Simulation summary

When Ca₂HgO₃ [R-3m, rhombohedral] is calculated with r2SCAN+D3(BJ)-ATM, the mean electron effective mass is 0.78 m_e.

When Ir₂Au [I4/mmm, tetragonal] (on the lattice of Ir2Pt) is calculated with r2SCAN+SOC, the density of states within about 0.2 eV of the Fermi level is 0.998 states/eV per atom and the mean Fermi velocity is 3.723 10⁵ m/s.